Measurements on InN (P63mc) at ambient pressure find a band gap of 0.7 eV (300 K, direct). With HSE06, we obtain for wurtzite InN (P6_3mc) (1.5 GPa) a calculated band gap Eg of 0.78 eV. Calculations on Sr2TiSnO6 (P4/mmm) with PBE yield a calculated band gap Eg of 1.87 eV.